Simulation summary

When PbCuAgGeS3Se [P1] is calculated with DFT-r2SCAN, the volume per atom is 22.9 A^3/atom.